Simulation summary

MACE-MPA-0 (machine-learned potential) gives Nb<sub>2</sub>S<sub>5</sub> in Pnma, No. 62 a lowest optical phonon at the zone centre (negative if imaginary) of -42.13 cm⁻¹.